Within r²SCAN, RePtMnO₇ in C2/m is found to have a maximum magnetic moment on an individual atom of 4.09 μ_B, a magnetic polarization J of 0.00 T and an E(lowest non-FM order) − E(FM) of -10 meV per magnetic atom.
Cr₂CoSe₄ in C2/m was studied in r²SCAN, where its maximum magnetic moment on an individual atom equals 2.81 μ_B, its magnetic polarization J equals 0.00 T and its E(lowest non-FM order) − E(FM) equals -44 meV per magnetic atom.